Simulation summary

At the r2SCAN level, CrSn [R3, #146] shows an average volume per atom of 19.7 Å³/atom.
At the PBEsol level, a (100)-oriented Ti3BO surface [Pnma, #62] shows a workfunction of 3.75 eV.
At the r²SCAN+rVV10 level, Au4MoTe4 [P21/m, #11] shows a ΔE_f of -0.04 eV atom⁻¹.
According to r²SCAN+U, Mn2F5 [P-1, #2] has a computed smallest direct gap of 1.18 eV.
At the r2SCAN level, Ca3Ag4Si3 [Cmcm, #63] shows an average volume per atom of 20.2 Å³/atom.
According to r²SCAN+U, Cu4OsNb3O12 [R-3, #148] has a ΔE_f of -1.90 eV atom⁻¹.
At the r²SCAN+rVV10 level, InSb2Se3 [P-3m1, #164] shows a ΔE_f of -0.38 eV atom⁻¹.
According to r2SCAN, Al4Ge3 [P-4] has a density of 4.06 g/cm3, a decomposition energy ΔE_d (compound minus competing phases) of 28 meV/atom, a cohesive energy E_c of 3.69 eV atom⁻¹ and a density of states at the Fermi level of 0.22 per eV per atom.
According to r2SCAN, the (21-30) surface of AuZn [P31m] has a surface energy of 0.92 J m⁻².
According to r²SCAN+rVV10, Rh2GeS5 [P2/m, #10] has an average volume per atom of 18.3 Å³/atom.
According to r²SCAN+rVV10, SrCa3Pb2Sn2Po6Te2 [Fmmm, #69] has a ΔE_f of -1.00 eV atom⁻¹.
As measured, AgGaSe2 (I-42d) has a band gap of 1.83 eV (chalcopyrite, 300 K) and a band gap of 1.8 eV (chalcopyrite, 298 K, direct). At the HSE06 level, chalcopyrite AgGaSe2 shows a computed smallest direct gap of 1.40 eV and a computed E_g (with SOC) of 1.35 eV.
In the lab, BaSiF6 (R-3m) shows a formation enthalpy of -2894 kJ/mol (298 K). At the r2SCAN level, BaSiF6 [R-3m, #166] shows a ΔE_f of -3.84 eV atom⁻¹.
At the r²SCAN+U level, Co2GaF7 [P21/c, #14] shows a magnetic moment of 0.00 Bohr magnetons per atom.
According to r2SCAN, Pd5Se2 [C2/c, #15] has a ΔE_f of -0.20 eV atom⁻¹.
At the r²SCAN+rVV10 level, Bi2PtO6 [P42/mnm, #136] shows a density of 9.57 g/cm3, a decomposition energy ΔE_d (compound minus competing phases) of 120 meV/atom, a cohesive energy E_c of 4.09 eV atom⁻¹ and a density of states at the Fermi level of 0.22 per eV per atom.
At the r2SCAN level, Zn4CO [R3m, #160] shows a ΔE_f of -0.04 eV atom⁻¹.
At the r2SCAN level, Cu2VO5 [P-1, #2] shows a largest atom-resolved magnetic moment of 0.98 μB, a spontaneous magnetization of 0.00 T, a magnitude of the spin polarization at the Fermi level of 0.00 % and a ferromagnetic stabilization energy relative to the lowest competing magnetic order of -24 meV per magnetic atom.
According to r2SCAN, Zr3Cu5 [Cmcm] (no spin) has a ΔE_f of -0.12 eV atom⁻¹.
According to r²SCAN+U, Ni2Rh2O5 [R-3m] has a magnetic moment of 0.00 Bohr magnetons per atom.
According to r2SCAN, CrPt5Ge6 [P21/m, #11] has a bulk modulus B_0 of 144 GPa.
At the r2SCAN level, CaRu2As2 [I4/mmm] shows a bulk modulus B_0 of 104 GPa.
According to r²SCAN+U, SrFe4V2O12 [R-3, #148] has a largest atom-resolved magnetic moment of 3.94 μB, a spontaneous magnetization of 0.00 T and a ferromagnetic stabilization energy relative to the lowest competing magnetic order of -172 meV per magnetic atom.
According to r2SCAN, a (311)-oriented Co3Si surface [Fm-3m, #225] has a workfunction of 4.43 eV.
According to r²SCAN+rVV10, Tm4LuOsTe4 [P-1] has a density of 9.36 g/cm3, a decomposition energy ΔE_d (compound minus competing phases) of 0 meV/atom and a density of states at the Fermi level of 0.31 per eV per atom.
At the r²SCAN+rVV10 level, CoGa2Se3 [P21/m, #11] shows an average volume per atom of 24.2 Å³/atom.
At the r2SCAN level, Pt2MnAl [I4/mmm, #139] shows a bulk modulus B_0 of 197 GPa.
At the r2SCAN level, LaInO3 [Pnma, #62] shows a density of 6.38 g/cm3 and a cohesive energy E_c of 5.74 eV atom⁻¹.
According to r2SCAN, Ni3Al3Ge4 [Im-3m, #229] has a ΔE_f of -0.19 eV atom⁻¹.
At the r2SCAN level, Ba3CS [C2/m] shows a ΔE_f of -1.00 eV atom⁻¹.
At the r²SCAN+rVV10 level, RuIrSe4 [P-3m1, #164] shows an average volume per atom of 21.3 Å³/atom.
According to PBEsol, TiFe2Ni4Zn2Al3 [P-3m1, #164] has a magnetic moment of 0.00 Bohr magnetons per atom.